First-principles data

Within PBEsol + Landauer transport, Si at the Σ5 twist boundary on the (001) plane of bcc W (substitutional solute on the W site, 1.0 atoms nm⁻²) (remark: the same calculation in r2SCAN missed its lab check on pure metals' clean boundaries; may not be converged) is found to have a specific resistance added to the clean boundary's of -0.21 fΩ m², a specific resistance of 1.68 fΩ m², a mean electron reflection probability of 61.8 % and a Landauer conductance per area of 0.3679 ×10¹⁵ S/m².